DFT results

monoclinic HfO2 in P21/c, N on O's site next to interstitial H, on the O site with 3 Hf neighbours at a mean 2.08 Å, net spin 1 μB at charge +3 and 0 μB at charge +2, in a metastable form at charge +2 / HSE (remark: one charge is never the lowest (negative U); it has rearranged away from the named sites; the pair isn't bound at some charges) / configuration coordinate displacement ΔQ for the +3/+2 transition: 4.80 amu^½ Å / largest shift in atomic position between the relaxed +3 and +2 charge states: 0.45 Å